Simulation summary

Crystal  System  Functional  Remark  Result
Nb(110) with 0.8 F per nm² on its terrace  etch step *NbF + *F → NbF2(g) (the Nb is an adatom, and takes F from the terrace), 1.23 nm² cell  r²SCAN+rVV10  not checked against measurements; a higher saddle may lie on the way  activation barrier 0.41 eV; reverse barrier (from the adsorbed products) 0.74 eV
otherwise H-saturated Si(001)(2×1) containing rebonded SB steps  reaction Si2H6(g) → Si2H5* + H* (dissociative adsorption; Si2H5 goes to the Ge atom and H to the Si atom) at two neighbouring rebonded atoms at a step's foot (bare Si and bare Ge), surface supercell of 4.73 nm²  HSE06-D3(BJ)//r²SCAN+rVV10  r2SCAN+rVV10 missed its lab check on barriers  activation barrier (from the adsorbed state) 0.14 eV; transition-state energy (relative to the separated reactants) -0.59 eV; reverse barrier 2.05 eV; overall barrier (largest rise from any state to a later one) 0.14 eV
fluorinated monoclinic HfO2(-111), with 18.3 F per nm²  ligand transfer F* + BCl3 → Cl* + BFCl2, which hands Cl to a top Hf atom (originally bonded to 5 F and 3 O; already with 2 Cl in place of as many F; already 2.8 Å from its original site), 1.31 nm² cell  rev-vdW-DF2//r²SCAN+rVV10  r2SCAN+rVV10 missed its lab check on barriers; a higher saddle may lie on the way; other bonds change too; the starting surface has a lower form; the surface is metastable, as it has a lower form  activation barrier (from the adsorbed state) 0.14 eV; overall barrier (largest rise from any state to a later one, desorption included) 0.85 eV
adsorbate-free NiSi(010) (space group Pnma, shortest lattice parameter b)  etch step CH3F(g) → CH3 (on 2 Ni) + F (on 1 Si) (CH3F breaking its C-F bond), cell area 1.13 nm²  RPBE//r²SCAN+rVV10  not checked against measurements; the surface is metastable, as it has a lower form  activation barrier (from the adsorbed state) 0.65 eV; transition-state energy (relative to the separated reactants) 0.79 eV; reverse barrier 2.13 eV; overall barrier (largest rise from any state to a later one) 0.79 eV
(100) germanium with a 2×1 dimer reconstruction and every dimer atom singly H-terminated  etch step (*Ge)2(*GeH)GeH + HBr(g) → (*Ge)2(*GeH)GeBr + H2(g) (HBr replacing H), in-plane cell area of 1.28 nm²  HSE06-D3(BJ)//r²SCAN+rVV10 with a CCSD(T) cluster correction  r2SCAN+rVV10 missed its lab check on barriers; a lower path may exist  activation barrier (from the adsorbed state) 1.39 eV; transition-state energy (relative to the separated reactants) 1.15 eV; reverse barrier (from the adsorbed products) 2.05 eV; overall barrier (largest rise from any state to a later one, desorption included) 1.39 eV
bare Mo(110)  reaction PhNMe2 → C8H10N* + H* (by C-H scission; PhNMe2 = N,N-dimethylaniline), 1.12 nm² cell  rev-vdW-DF2//r²SCAN+rVV10  r2SCAN+rVV10 missed its lab check on barriers  activation barrier (from the adsorbed state) 0.88 eV; transition-state energy (relative to the separated reactants) -2.34 eV
W(110) + 3.5 Cl nm⁻² (terrace)  etch step *WOCl3 + *Cl → WOCl4(g) (the W is an adatom, and takes Cl from the terrace), cell area 1.13 nm²  rev-vdW-DF2//r²SCAN+rVV10  not checked against measurements; the products lie above the transition state; the saddle covers only part of the step; the saddle may be that of another motion  activation barrier (from the start of the path) 0.79 eV; overall barrier (largest rise from any state to a later one, desorption included) 5.54 eV
bare TiN(100)  reaction MoCl5 → MoCl5* (between the inhibitors) at a full inhibitor layer of aniline (bound by aniline → C6H6N* + ½ H2; 4.5 per nm²), 1.78 nm² cell  rev-vdW-DF2//r²SCAN+rVV10  not checked against measurements; its electronic state is in doubt; the adsorbed precursor is ionized, so this holds only at about one per cell; the top may be a constrained point on the way into the layer  activation barrier (from the adsorbed state) 1.50 eV
bare Pt(111) slab  reaction HfCp2Me2 → Hf(C5H5)2Me* + Me* (HfCp2Me2 = bis(cyclopentadienyl)dimethylhafnium), supercell area of 1.07 nm²  rev-vdW-DF2//r²SCAN+rVV10  r2SCAN+rVV10 missed its lab check on barriers; a lower path may exist; a lower, reacted state exists; its electronic state is in doubt  activation barrier (from the adsorbed state) 0.25 eV
otherwise H-covered AlN(0001)  reaction NH2* + H* → NH* + H2(g) (elimination from an adsorbed fragment; the group's H leaves with the other site's H) at two neighbouring top atoms (Al-NH2 and Al-H), H on three top atoms in four, 1.00 nm² cell  r²SCAN+rVV10  not checked against measurements; the surface rearranged as it relaxed  activation barrier 1.38 eV; reverse barrier (from the adsorbed products) 0.83 eV
Si$_{3}$N$_{4}$ (amorphous, surface NH$_{2}$: 4.3 nm⁻², surface NH: 4.3 nm⁻²)  etch step (*N)3Si(NH2) + HF(g) + NH3(g) → (*N)2SiF(NH2) + *NH + NH3(g) (HF breaking the Si-N back bond, with NH3 as the proton's relay), scission of the 1.77 Å bond at the Si with starting Si-N bonds of 1.72, 1.75, 1.77 and 1.77 Å, in-plane cell area 1.16 nm²  HSE06-D3(BJ)//r²SCAN+rVV10  r2SCAN+rVV10 missed its lab check on barriers; its edge-sharing tetrahedra may be unusually reactive; one patch of a glass that a learned potential made; one site of one small amorphous model; the surface is metastable, as it has a lower form  activation barrier (from the adsorbed state) 2.06 eV; transition-state energy (relative to the separated reactants) 0.73 eV; reverse barrier (from the adsorbed products) 2.18 eV
H-terminated Si(110) (one H per surface Si atom)  etch step (*Si)(*SiH)2SiH + MeOH(g) → (*Si)(*SiH)2Si(OCH3) + H2(g) (MeOH replacing H), in-plane cell area of 1.25 nm²  rev-vdW-DF2//r²SCAN+rVV10  r2SCAN+rVV10 missed its lab check on barriers  activation barrier (from the adsorbed state) 1.45 eV; transition-state energy (relative to the separated reactants) 1.24 eV; reverse barrier (from the adsorbed products) 2.02 eV; overall barrier (largest rise from any state to a later one, desorption included) 1.45 eV
SiO$_{2}$(101) surface (α-cristobalite) bearing 4.9 OH/nm² as single silanols  reaction O-H* + SiMe3Cl + MeNH2 → O-SiMe3* + MeNH2·HCl (first ligand exchange), surface supercell of 1.63 nm²  ωB97M-V//r²SCAN+rVV10 with a CCSD(T) cluster correction  r2SCAN+rVV10 missed its lab check on barriers  activation barrier (from the adsorbed state) 0.81 eV; transition-state energy (relative to the separated reactants) -0.54 eV; reverse barrier (from the adsorbed products) 1.61 eV; overall barrier (largest rise from any state to a later one, desorption included) 1.44 eV
amorphous Al$_{2}$O$_{3}$ film surface with an areal OH density of 7.2/nm²  reaction [C4H10O3P]* + Mo(PhEt)2 → [C4H10O3P]Mo(PhEt)* + PhEt (Mo(PhEt)2 = bis(ethylbenzene)molybdenum) at a full inhibitor layer of butylphosphonic acid (bound by BuPO3H2 + OH* → PC4H10O3* + H2O; 5.4 per nm²), supercell area of 1.11 nm²  r²SCAN+rVV10  not checked against measurements; crowded by its periodic images; from a constrained structure, not a true saddle; one patch of a glass that a learned potential made; the constraint may raise the top; the reference layer relaxed to a lower form; the slab has a lower form  activation barrier (from the adsorbed state) 3.94 eV
bare Ru(0001)  reaction SiMe2Cl2 → SiC2H6* + Cl* + Cl* (in which further bonds part too; SiMe2Cl2 = dichlorodimethylsilane), 1.01 nm² cell  optB88-vdW//r²SCAN+rVV10  r2SCAN+rVV10 missed its lab check on barriers  activation barrier (from the adsorbed state) 0.52 eV; transition-state energy (relative to the separated reactants) -0.20 eV
hydroxylated (-111) surface of monoclinic ZrO$_{2}$, with 4.5 bridging OH groups per nm²  reaction hexyne → C6H10* (in which its C bonds to the surface's O; hexyne = 3-hexyne), supercell area of 1.33 nm²  HSE06-D3(BJ)//r²SCAN+rVV10  r2SCAN+rVV10 missed its lab check on barriers  activation barrier (from the adsorbed state) 1.31 eV; transition-state energy (relative to the separated reactants) 0.36 eV